{"formula": "reactant complex of the gas-phase oxidative addition CuCp + SiH2Cl2 → CuH(SiHCl2)Cp", "case": "spin multiplicity 1", "xc": "r²SCAN-D4//ωB97X-D3(BJ)", "remark": "not checked against measurements", "relative enthalpy at 298 K (vs. separated reactants) [kJ/mol]": -102.6}
{"formula": "an intermediate of the gas-phase ligand exchange Ir(EtCp)(cod) + AlH3 → IrH(cod) + AlH2(EtCp)", "case": "singlet, with both the old and the new bonds; cod: 1,5-cyclooctadiene", "xc": "ωB97M-V//ωB97X-D3(BJ)", "remark": "not checked against measurements", "relative enthalpy at 298 K (vs. separated reactants) [kJ/mol]": -63.3}
{"formula": "Ta(OH)₃F₂···H₂O precursor complex on the gas-phase protolysis pathway to Ta(OH)₄F + HF", "case": "spin multiplicity 1", "xc": "PBE0-D3(BJ)//ωB97X-D3(BJ)", "remark": "not checked against measurements", "relative enthalpy at 298 K (vs. separated reactants) [kJ/mol]": -54.8}
{"formula": "the reactant complex of the gas-phase abstraction Ti(CH3)Cl3 + NH2 → Ti(CH2)Cl3 + NH3", "case": "doublet", "xc": "r²SCAN-D4//ωB97X-D3(BJ)", "remark": "not checked against measurements", "relative enthalpy at 298 K (vs. separated reactants) [kJ/mol]": -72.7}
{"formula": "gas-phase adduct of Ru(CH₂CHCH₂)₂ with N₂H₄ preceding oxidative addition to form Ru(CH₂CHCH₂)₂(NH₂)₂", "case": "spin multiplicity 1", "xc": "r²SCAN-D4//ωB97X-D3(BJ)", "remark": "not checked against measurements", "relative enthalpy at 298 K (vs. separated reactants) [kJ/mol]": -107.9}
{"formula": "gas-phase adduct of Mo(CO)₅ with H₂S preceding oxidative addition to form MoH(SH)(CO)₅", "case": "spin multiplicity 1", "xc": "PBE0-D3(BJ)//ωB97X-D3(BJ)", "remark": "not checked against measurements", "relative enthalpy at 298 K (vs. separated reactants) [kJ/mol]": -101.6}
{"formula": "reactant complex of the gas-phase ligand exchange Ni(tmeda)Cl2 + Al(CH3)3 → Ni(tmeda)(CH3)Cl + Al(CH3)2Cl", "case": "triplet; tmeda: tetramethylethylenediamine", "xc": "PBE0-D3(BJ)//ωB97X-D3(BJ) (ωB97X-V for some structures)", "remark": "not checked against measurements", "relative enthalpy at 298 K (vs. separated reactants) [kJ/mol]": -77.2}
{"formula": "gas-phase adduct of Mo(C₆H₆)(CO)₂ with CH₃CH₂I preceding oxidative addition to form Mo(C₂H₅)(C₆H₆)I(CO)₂", "case": "spin multiplicity 1", "xc": "PW6B95-D3(BJ)//ωB97X-D3(BJ)", "remark": "not checked against measurements", "relative enthalpy at 298 K (vs. separated reactants) [kJ/mol]": -107.2}
{"formula": "the reactant complex of the gas-phase abstraction Cu(P(CH3)3)(acac) + H → Cu(P(CH2)(CH3)2)(acac) + H2", "case": "doublet; acac: acetylacetonate", "xc": "PW6B95-D3(BJ)//ωB97X-D3(BJ)", "remark": "not checked against measurements", "relative enthalpy at 298 K (vs. separated reactants) [kJ/mol]": -97.4}
{"formula": "exit-channel complex of the gas-phase SnCl₂ + BBr₃ → SnBrCl + BBr₂Cl ligand exchange", "case": "spin multiplicity 1", "xc": "PW6B95-D3(BJ)//ωB97X-D3(BJ)", "remark": "not checked against measurements", "relative enthalpy at 298 K (vs. separated reactants) [kJ/mol]": -50.8}
{"formula": "exit-channel complex of the gas-phase WOF₄ + TiCl₄ → WOClF₃ + TiCl₃F ligand exchange", "case": "spin multiplicity 1", "xc": "ωB97M-V//ωB97X-D3(BJ)", "remark": "not checked against measurements", "relative enthalpy at 298 K (vs. separated reactants) [kJ/mol]": -38.3}
{"formula": "exit-channel complex of the gas-phase RuOF₄ + AlH(CH₃)₂ → RuH(O)F₃ + Al(CH₃)₂F ligand exchange", "case": "spin multiplicity 1", "xc": "r²SCAN-D4//ωB97X-D3(BJ)", "remark": "not checked against measurements", "relative enthalpy at 298 K (vs. separated reactants) [kJ/mol]": -330.3}
{"formula": "intermediate of the gas-phase ligand exchange Ti(N(CH3)2)2Cl2 + SiH2Cl2 → Ti(N(CH3)2)Cl3 + SiH2ClN(CH3)2", "case": "spin multiplicity 1, containing both the breaking and the forming bonds", "xc": "r²SCAN-D4//ωB97X-D3(BJ)", "remark": "not checked against measurements", "relative enthalpy at 298 K (vs. separated reactants) [kJ/mol]": 5.2}
{"formula": "reactant complex of the gas-phase protolysis Co(EtCp)2 + HCOOH → Co(EtCp)(HCOO) + EtCpH", "case": "doublet; EtCpH: 1-ethylcyclopentadiene", "xc": "PBE0-D3(BJ)//ωB97X-D3(BJ)", "remark": "not checked against measurements", "relative enthalpy at 298 K (vs. separated reactants) [kJ/mol]": -26.2}
{"formula": "pre-reactive complex in the gas-phase reaction of Si(OCH₃)₃(CH₂CH₂CH₃) with SiCl(OSiH₃)₃ to give SiCl(OCH₃)₂(CH₂CH₂CH₃) and Si(OCH₃)(OSiH₃)₃", "case": "singlet; second reactant: a molecular model of a chloride; surface modeled: silica", "xc": "PW6B95-D3(BJ)//ωB97X-D3(BJ)", "remark": "not checked against measurements", "relative enthalpy at 298 K (vs. separated reactants) [kJ/mol]": -39.8}
{"formula": "reaction intermediate of Ti(CH₃)₂Br₂ + Al(CH₃)₃ → Ti(CH₃)₃Br + Al(CH₃)₂Br (ligand exchange, gas phase)", "case": "spin multiplicity 1, containing both the breaking and the forming bonds", "xc": "PBE0-D3(BJ)//ωB97X-D3(BJ)", "remark": "not checked against measurements", "relative enthalpy at 298 K (vs. separated reactants) [kJ/mol]": -33.4}
{"formula": "exit-channel complex of the gas-phase PtF₆ + In(CH₃)₃ → Pt(CH₃)F₅ + In(CH₃)₂F ligand exchange", "case": "triplet state", "xc": "ωB97M-V//ωB97X-D3(BJ)", "remark": "not checked against measurements; strong spin-orbit coupling is left out", "relative enthalpy at 298 K (vs. separated reactants) [kJ/mol]": -586.7}
{"formula": "the reactant complex of the gas-phase oxidative addition MoI4 + CH3OH → MoH(CH3O)I4", "case": "triplet", "xc": "ωB97M-V//ωB97X-D3(BJ)", "remark": "not checked against measurements", "relative enthalpy at 298 K (vs. separated reactants) [kJ/mol]": -63.8}
{"formula": "product complex of the gas-phase protolysis WH2Cp2 + PH3 → WH2(PH2)Cp + CpH", "case": "spin multiplicity 1", "xc": "ωB97M-V//ωB97X-D3(BJ)", "remark": "not checked against measurements", "relative enthalpy at 298 K (vs. separated reactants) [kJ/mol]": 40.5}
{"formula": "exit-channel complex of the gas-phase WH(CH₃)₅ + SiH₄ → WH₂(CH₃)₄ + SiH₃CH₃ ligand exchange", "case": "spin multiplicity 1", "xc": "PBE0-D3(BJ)//ωB97X-D3(BJ)", "remark": "not checked against measurements", "relative enthalpy at 298 K (vs. separated reactants) [kJ/mol]": -117.5}
{"formula": "post-reaction complex of the abstraction MoF₅ + SiCl₃ → MoF₄ + SiCl₃F in the gas phase", "case": "triplet state", "xc": "PW6B95-D3(BJ)//ωB97X-D3(BJ)", "remark": "not checked against measurements", "relative enthalpy at 298 K (vs. separated reactants) [kJ/mol]": -282.3}
{"formula": "the reactant complex of the gas-phase abstraction Ru(cymene)(chd) + OH → Ru(cyclo[C(CH(CH2)(CH3))CHCHC(CH3)CHCH])(chd) + H2O", "case": "doublet; chd: 1,3-cyclohexadiene, cymene: p-cymene", "xc": "r²SCAN-D4//ωB97X-D3(BJ)", "remark": "not checked against measurements", "relative enthalpy at 298 K (vs. separated reactants) [kJ/mol]": -139.6}
{"formula": "W(CH₃O)₃Cl₂···CH₃OH precursor complex on the gas-phase protolysis pathway to W(CH₃O)₄Cl + HCl", "case": "multiplicity = 2", "xc": "r²SCAN-D4//ωB97X-D3(BJ)", "remark": "not checked against measurements; strong spin-orbit coupling is left out", "relative enthalpy at 298 K (vs. separated reactants) [kJ/mol]": -84.7}
{"formula": "reactant complex of the gas-phase protolysis TaH2Cp2F + HF → TaHCp2F2 + H2", "case": "spin multiplicity 1", "xc": "r²SCAN-D4//ωB97X-D3(BJ)", "remark": "not checked against measurements", "relative enthalpy at 298 K (vs. separated reactants) [kJ/mol]": -54.6}
{"formula": "the reactant complex of the gas-phase reaction Hf(CH3O)(MeCp)2(CH3) + cyclo[OSiH2OSiH2OSiH2] → Hf(OSiH2OSiH2OSiH2OCH3)(MeCp)2(CH3)", "case": "singlet; second reactant: a molecular model of a siloxane ring of three Si; surface modeled: silica", "xc": "PBE0-D3(BJ)//ωB97X-D3(BJ)", "remark": "not checked against measurements", "relative enthalpy at 298 K (vs. separated reactants) [kJ/mol]": -21.8}
{"formula": "reactant complex of the gas-phase protolysis TaH3Cp2 + HI → TaH2Cp2I + H2", "case": "spin multiplicity 1", "xc": "PW6B95-D3(BJ)//ωB97X-D3(BJ)", "remark": "not checked against measurements", "relative enthalpy at 298 K (vs. separated reactants) [kJ/mol]": -30.3}
{"formula": "the reactant complex of the gas-phase abstraction W(CH3)6 + CH3 → W(CH2)(CH3)5 + CH4", "case": "doublet", "xc": "ωB97M-V//ωB97X-D3(BJ)", "remark": "not checked against measurements", "relative enthalpy at 298 K (vs. separated reactants) [kJ/mol]": -0.4}
{"formula": "the reactant complex of the gas-phase ligand exchange HfHI3 + BH3 → HfH2I2 + BH2I", "case": "singlet", "xc": "PBE0-D3(BJ)//ωB97X-D3(BJ)", "remark": "not checked against measurements", "relative enthalpy at 298 K (vs. separated reactants) [kJ/mol]": -238.1}
{"formula": "product complex of the gas-phase ligand exchange Ir(Me-amd)(CO)2 + Zn(C2H5)2 → Ir(C2H5)(CO)2 + Zn(Me-amd)(C2H5)", "case": "singlet; Me-amd: N,N'-dimethylacetamidinate", "xc": "PW6B95-D3(BJ)//ωB97X-D3(BJ)", "remark": "not checked against measurements", "relative enthalpy at 298 K (vs. separated reactants) [kJ/mol]": -115.9}
{"formula": "the product complex of the gas-phase ligand exchange TaH3(CH3O)2 + AlH3 → TaH4(CH3O) + AlH2(CH3O)", "case": "singlet", "xc": "r²SCAN-D4//ωB97X-D3(BJ)", "remark": "not checked against measurements", "relative enthalpy at 298 K (vs. separated reactants) [kJ/mol]": -150.5}
{"formula": "reaction intermediate of RuF₅ + SiH₂I₂ → RuF₄I + SiH₂FI (ligand exchange, gas phase)", "case": "quartet state, no reacting bonds besides the old Ru-F and the new Si-F", "xc": "PBE0-D3(BJ)//ωB97X-D3(BJ)", "remark": "not checked against measurements", "relative enthalpy at 298 K (vs. separated reactants) [kJ/mol]": -62.5}
{"formula": "prereaction complex for the ligand exchange Ni(CH₂CHCH₂)₂(g) + Ga(CH₃)₃(g) → Ni(CH₂CHCH₂)(CH₃)(g) + Ga(CH₂CHCH₂)(CH₃)₂(g)", "case": "spin multiplicity 1", "xc": "PW6B95-D3(BJ)//ωB97X-D3(BJ)", "remark": "not checked against measurements", "relative enthalpy at 298 K (vs. separated reactants) [kJ/mol]": -22.4}